DFT results

* bilayer of WSSe (S-W-Se from the bottom) on MoSSe (S-Mo-Se from the bottom) in AbA BaB stacking, sites lettered from the bottom, anions in capitals, strained to a common lattice: HSE06 on r²SCAN+rVV10 geometries (remark: not checked against measurements) theoretical band gap 1.58 eV
* Ir(2,4-pentanedionate)3 surface species on (211)-oriented iridium, acac: acetylacetonate: r²SCAN+rVV10//rev-vdW-DF2 (remark: the same calculation in rev-vdW-DF2 missed its lab check on binding energies) harmonic ΔG_ads at 200 °C, 10 Pa -2.29 eV, harmonic ΔG_ads at 300 °C, 10 Pa -1.93 eV, harmonic ΔG_ads at 400 °C, 10 Pa -1.58 eV
* amorphous SiO2 (OH/Si = 1/6, modeled as Si36O75H6), one Ne atom, at one cell's lowest site, centred 2.92 Å from the nearest atom of the undisturbed glass, closest contact Ne to O 2.94 Å, at rest: r²SCAN+rVV10 (remark: the glass is a bond-switching model) Bader atomic charge Q(Ne) -0.02 e, maximum atomic displacement of the glass 0.03 angstrom, glass strain energy 0.00 eV
* reaction Mo((CH3)3CN)2(N(CH3)2)2* → Mo((CH3)3CN)2(N(CH3)2)* + N(CH3)2* on Mo(110) precovered with 9.1 O per nm², 1.75 nm² cell: optB88-vdW//rev-vdW-DF2 (remark: the same calculation in rev-vdW-DF2 missed its lab check on clean surfaces' barriers; the layer rearranges into a higher form than its reference, and a lower one may exist; the saddle has no imaginary mode on a rigid slab) activation barrier relative to the adsorbed reactant 0.25 eV